First-principles data

compound, symmetry, case, method, remark, result
GaInSeTe, R3m, "bromine substituting for selenium (Br(Se)), at a (0001) biaxial strain of -2.4% (ordered structure's axes), site fraction 1/7", MACE-MPA-0+D3(BJ) (machine-learned potential), -, substitution energy -0.21 eV
MnP-type TeZr, -, "(001)-oriented surface, 7.0 Å thin film", GGA-PBE, -, mean distance to the nearest neighbour 2.898 Å; distance between the film's outermost nuclei 5.905 Å; shortest distance between two atoms 2.877 Å
WVS2Se2, P3m1, "neutral W vacancy, 24-atom cell", PBE+D3(BJ), -, mean outward shift of the defect site's first shell of neighbours -0.015 Å; largest shift of a host atom 0.112 Å
In2SSe, -, "antimony substituting for selenium (Sb(Se)) in a sheet, 1/8 substitution", optB86b-vdW, doubtful: it includes the strain energy of another functional's geometry, substitution energy 2.16 eV
sinoite (N2OSi2), -, "(010)-oriented surface, 8.3 Å thin film", GGA-PBEsol, doubtful: it includes the strain energy of another functional's geometry, surface energy 2.29 J/m2
GaInSe2, R3m, "cobalt substituting for gallium (Co(Ga)), 1/7 substitution", PBE+D3(BJ), -, net spin moment of the cell 2 μB; largest spin moment on one atom 1.736 μB
Al7As4P3, C2, "magnesium substituting for aluminum (Mg(Al)) (site 2 of 4), 1/14 substitution", GGA-PBE, -, lattice constant a 12.65 Å; lattice constant b 5.667 Å; lattice constant c 8.927 Å; mean distance from the doped site to its 4 nearest neighbours 2.555 Å; change in volume per atom 1.153 %
La3Rh3Sn2Sb, Amm2, -, MACE-MPA-0 (machine-learned potential), -, bulk modulus 91 GPa